| compound | case | functional | remark | result |
|---|---|---|---|---|
| regular Si-Si bond with added H near the interface of SiO2 on relaxed Si0.5Ge0.5(001) | in the Si0.5Ge0.5, 0.7 Å away from interface 2 | HSE06 | one site in one model; a metastable level; the passivant doesn't stay bonded at the defect; this method missed its lab check | ε(0/-1) − E_VBM, Si0.5Ge0.5 0.50 eV |
| extra hydrogen atom in an interstitial position near the boundary between HfO2/SiO2 and the (001) face of Si0.5Ge0.5 strained to match silicon | d = 1.3 Å from interface 1 (upper Si0.5Ge0.5(001)/a-SiO2 interface) into amorphous SiO2, q = +1: 1 Si neighbours, q = -1: 1 Si neighbours | TASK | one site in one model; a metastable level in HSE06; its rebonding leaves an atom further out short of a bond; not converged with the cell's size; the same calculation in HSE06 missed its lab check | ε(+1/0) − E_VBM, Si0.5Ge0.5 0.00 eV |